{"compound": "reaction Ru(cymene)(tmm)* → Ru(cyclo[C(CH(CH3)2)CHCHC(CH2)CHCH])(tmm)* + H* on Ru(0001) precovered with 5.0 O per nm²", "system": "1.59 nm² cell, cymene: p-cymene, tmm: trimethylenemethane", "method": "optB88-vdW//rev-vdW-DF2", "remark": "the same calculation in rev-vdW-DF2 missed its lab check on clean surfaces' barriers", "forward activation barrier from the adsorbed reactant [eV]": 0.71, "TS energy shift, covered minus clean surface, gas-referenced [eV]": 0.40}